Calculated properties

Si(CH3)2(N(C(CH3)(NCH(CH3)2))(CH(CH3)2)) adsorbed on Co(0001) by rev-vdW-DF2 → shortest interfacial N–Co bond, adsorbate N to surface Co 2.03 Å, shortest interfacial Si–Co bond, adsorbate Si to surface Co 2.29 Å, maximum C-C bond length within the adsorbate 1.53 Å, longest C-N bond length in the adsorbate 1.53 Å, d(N–Si) in the adsorbate 1.89 Å, longest Si-C bond length in the adsorbate 1.91 Å